DFT results

monoclinic Ni3CuAuAg3Sn4 [P2/m]
functional: DFT (LDA)
remark: doubtful: it includes the strain energy of another functional's geometry
energy of mixing from Ni3Au2Ag3Sn4 and Ni3Cu2Ag3Sn4 in the P2/m structure: 11.99 meV/atom